Calculated properties

At the PET-OMAD-S (machine-learned potential) level, tetragonal LiAgIn2Te4 [#82] shows a lowest zone-centre optic mode frequency (negative when imaginary) of 38.49 1/cm.
At the rSCAN level, ZrRu2N3 [I4/mmm] shows a magnetic moment of 0.24 μB/atom.